## Ba2Zn3Sn in Pmm2
rSCAN results
mean density of states in a window of roughly ±0.2 eV centred on EF: 0.604 states/eV per atom

## hexagonal vanadium disilicide
HSE12s results
mean density of states in a window of roughly ±0.2 eV centred on EF: 0.375 states/eV per atom